Simulation summary

When the HfSiS–ML HfSe2 interface is calculated with r2SCAN+rVV10 with HSE06 band edges (remark: this method failed a lab check: a barrier's change between two contacts, against spectra), the n-type barrier height is 0.251 eV and the p-type barrier height is 0.885 eV. We ran r2SCAN with HSE06 band edges on ScNi/6H-SiC(000-1) (remark: this method failed its lab check) and found that its n-type barrier height is 0.98 eV and its p-type barrier height is 1.93 eV.